When the (001) surface of CaNbO3 [Pnma] (8.2 Å film) is calculated with HSE06 (remark: doubtful: it includes the strain energy of another functional's geometry), the E_surf is 1.2 J m-2.
When the (100) surface of Zr3W3N4 [C2] (7.8 Å film) is calculated with r2SCAN+SOC (remark: doubtful: it includes the strain energy of another functional's geometry), the E_surf is 2.0 J m-2.
We ran BLYP on a (111)-oriented surface of Ni2As [Fm-3m, #225] (9.3 Å thin film) (remark: doubtful: it includes the strain energy of another functional's geometry) and found that its E_surf is 0.6 J m-2.
We ran HSE06 on a (11-20)-oriented surface of IrF3 [R-3c, #167] (4.9 Å thin film) and found that its E_surf is 1.3 J m-2.
We ran EAM (force field) on a (110)-oriented surface of Zr4PdAg [P4/mmm, #123] (9.3 Å thin film) and found that its E_surf is 1.4 J m-2.
When a (100)-oriented surface of arsenopyrite-type FeAsSe (10.7 Å thin film) is calculated with LDA (remark: doubtful: it includes the strain energy of another functional's geometry), the E_surf is 1.5 J m-2.
When a (100)-oriented surface of CrPd4Au4 [I4/mmm, #139] (8.4 Å thin film) is calculated with BEEF-vdW (remark: not the ground state; doubtful: it includes the strain energy of another functional's geometry), the E_surf is 1.3 J m-2.
When a (110)-oriented surface of MgYPdAg [F-43m, #216] (21.6 Å thin film) is calculated with r2SCAN+D3(BJ), the E_surf is 1.3 J m-2.
When a (101)-oriented surface of Zr2Ni2Ag [P4/mbm, #127] (8.9 Å thin film) is calculated with EAM (force field), the E_surf is 2.0 J m-2.
When the (10-10) surface of NbMoSi [P-62m] (11.9 Å film) is calculated with r2SCAN+SOC, the E_surf is 2.8 J m-2.
We ran HSE06 on the (11-20) surface of Ta2W3Mo4 [P-3m1] (6.7 Å film) (remark: doubtful: it includes the strain energy of another functional's geometry) and found that its E_surf is 3.5 J m-2.
When a (0001)-oriented surface of Pd3In [P63/mmc, #194] (11.3 Å thin film) is calculated with r2SCAN, the E_surf is 1.3 J m-2.
When the (110) surface of RbTlS [C2/m] (4.2 Å film) is calculated with r2SCAN (remark: doubtful: it includes the strain energy of another functional's geometry), the E_surf is 0.2 J m-2.
When a (11-20)-oriented surface of La2PtAl [R3m, #160] (13.6 Å thin film) is calculated with LDA (remark: doubtful: it includes the strain energy of another functional's geometry), the E_surf is 1.2 J m-2.
We ran HSE06 on a (001)-oriented surface of LaZn2In [Pmma, #51] (23.0 Å thin film) (remark: doubtful: it includes the strain energy of another functional's geometry) and found that its E_surf is 0.6 J m-2.
When a (010)-oriented surface of Sr2CaGa2Ge2 [Immm, #71] (6.9 Å thin film) is calculated with HSE06 (remark: doubtful: it includes the strain energy of another functional's geometry), the E_surf is 0.9 J m-2.